Calculated properties

## CaCu6Mg6 (#12), zinc incorporated on the copper sublattice (ZnCu) (site 2 of 2), 1 in every 12 substituted
r2SCAN results
DOS near E_F (about ±0.4 eV): 0.381 states/eV per atom

## Ge2MoZr2 (#127)
r2SCAN results
DOS near E_F (about ±0.4 eV): 0.347 states/eV per atom

## KFeAs (P4/nmm), Cu substituting for Fe, 1 in 8
r2SCAN results
DOS near E_F (about ±0.4 eV): 0.665 states/eV per atom
spin polarization around the Fermi energy: -11.81 %

## CaRhSiN (P4/nmm), neutral N-on-Si antisite, 32-atom cell
optPBE-vdW results
DOS near E_F (about ±0.4 eV): 0.183 states/eV per atom

## AsBiCd2Cs2 (#99), aluminum incorporated on the cadmium sublattice (AlCd), 1 in every 8 substituted
vdW-DF2 results
DOS near E_F (about ±0.4 eV): 0.135 states/eV per atom

## C2N2Nb3Ti (#139), neutral antisite carbon on the nitrogen sublattice (CN), 32-atom supercell
rev-vdW-DF2 results
DOS near E_F (about ±0.4 eV): 0.396 states/eV per atom

## Au3Ni (#12), manganese incorporated on the nickel sublattice (MnNi), 1 in every 8 substituted
PBEsol results
DOS near E_F (about ±0.4 eV): 0.695 states/eV per atom
spin polarization around the Fermi energy: -3.36 %
total spin magnetic moment of the cell: 4.294 Bohr magnetons
maximum spin magnetic moment on a single atom: 4.116 Bohr magnetons

## Au2Nb3 (#139), molybdenum incorporated on the niobium sublattice (MoNb) (next to 2 Au and 12 Nb), 1 in every 15 substituted
rev-vdW-DF2 results
DOS near E_F (about ±0.4 eV): 0.642 states/eV per atom

## Cl5InLa4 (#12), neutral vacancy on the chlorine sublattice (VCl) (site 2 of 3), 30-atom supercell
HSE06 results
DOS near E_F (about ±0.4 eV): 0.415 states/eV per atom

## Rh2In9 (P21/c)
r2SCAN results
DOS near E_F (about ±0.4 eV): 0.313 states/eV per atom

## Au5Ca8Pd (#82)
r2SCAN results
DOS near E_F (about ±0.4 eV): 0.501 states/eV per atom

## AgGe4Ir3La2 (#21), neutral antisite germanium on the iridium sublattice (GeIr) (4-fold site), 30-atom supercell
vdW-DF-C09 results
DOS near E_F (about ±0.4 eV): 0.529 states/eV per atom

## B2Ba2ClO6Yb (#11), neutral vacancy on the boron sublattice (VB) (site 1 of 2), 48-atom supercell
r2SCAN results
remark: doubtful
DOS near E_F (about ±0.4 eV): 1.064 states/eV per atom

## AgAl2Ti (#119)
SOGGA results
DOS near E_F (about ±0.4 eV): 0.800 states/eV per atom

## As4HfPd4Zr2 (#1), neutral vacancy on the palladium sublattice (VPd) (site 1 of 4), 33-atom supercell
PBEsol results
DOS near E_F (about ±0.4 eV): 0.278 states/eV per atom

## CaAgAl6 (P4/mmm), neutral Ag-on-Ca antisite, 32-atom cell
PBEsol results
DOS near E_F (about ±0.4 eV): 0.313 states/eV per atom

## MoNb8Rh7 (#69), close dopant pair
PBEsol results
DOS near E_F (about ±0.4 eV): 0.907 states/eV per atom

## AlTaY (#129), neutral vacancy on the aluminum sublattice (VAl), 24-atom supercell
r2SCAN+SOC results
DOS near E_F (about ±0.4 eV): 0.870 states/eV per atom

## Sr2PtNi3Ge4 (P-4m2), neutral Ge vacancy (site 2 of 3), 30-atom cell
PBEsol results
DOS near E_F (about ±0.4 eV): 0.640 states/eV per atom

## Pt2Sn3 (#194), nickel incorporated on the tin sublattice (NiSn) (10-fold site), Ni doping level: 16.7%
HSE12s results
DOS near E_F (about ±0.4 eV): 0.273 states/eV per atom
spin polarization around the Fermi energy: -0.60 %
total spin magnetic moment of the cell: 1.048 Bohr magnetons
maximum spin magnetic moment on a single atom: 1.033 Bohr magnetons

## HfSb2ScTi2 (#107), molybdenum incorporated on the titanium sublattice (MoTi), 1 in every 10 substituted
HISS results
DOS near E_F (about ±0.4 eV): 0.477 states/eV per atom

## LiRh4Sn7 (#12), close dopant pair
BLYP results
DOS near E_F (about ±0.4 eV): 0.458 states/eV per atom

## AlGe3Pt4Sr2 (#115), indium incorporated on the germanium sublattice (InGe) (4-fold site), 1 in every 12 substituted
LDA results
DOS near E_F (about ±0.4 eV): 0.537 states/eV per atom

## NdFe4Al8 (I4/mmm)
rMS-RPBEl results
DOS near E_F (about ±0.4 eV): 0.573 states/eV per atom
spin polarization around the Fermi energy: -21.77 %
maximum spin magnetic moment on a single atom: 2.696 Bohr magnetons

## Zr2Zn3Ga3 (Pmmm), Tl substituting for Ga (next to 2 Ga, 6 Zn and 4 Zr), 1 in 12
PBEsol results
DOS near E_F (about ±0.4 eV): 0.262 states/eV per atom

## NbS8Sn2Zr (#6), indium incorporated on the tin sublattice (InSn) (site 2 of 2), 1 in every 8 substituted
HSE06+D3(BJ) results
DOS near E_F (about ±0.4 eV): 0.155 states/eV per atom

## S2Se6TaW3 (#156), neutral vacancy on the selenium sublattice (VSe) (site 2 of 6), 36-atom supercell
r2SCAN+D3(BJ) results
remark: doubtful: the average over energy may be far from the value at the Fermi level itself, and can even change the other way
DOS near E_F (about ±0.4 eV): 0.211 states/eV per atom

## Al6Ge2Pd (#157), neutral vacancy on the aluminum sublattice (VAl) (12-fold site), 27-atom supercell
HSE06 results
DOS near E_F (about ±0.4 eV): 0.220 states/eV per atom

## CuGaMg4 (#97), silver incorporated on the magnesium sublattice (AgMg), 1 in every 16 substituted
PBEsol results
DOS near E_F (about ±0.4 eV): 0.368 states/eV per atom

## ordered SrGa1.5Al2.5 (#21), zinc incorporated on the aluminum sublattice (ZnAl) (site 2 of 4), 1 in every 15 substituted
BEEF-vdW results
DOS near E_F (about ±0.4 eV): 0.261 states/eV per atom

## Al3As2Ga5N6 (#156), neutral vacancy on the nitrogen sublattice (VN) (site 3 of 6), 48-atom supercell
PBEsol results
DOS near E_F (about ±0.4 eV): 0.187 states/eV per atom

## TiMo3Se8 (P-6m2), neutral H interstitial, 36-atom cell
rVV10 results
DOS near E_F (about ±0.4 eV): 0.245 states/eV per atom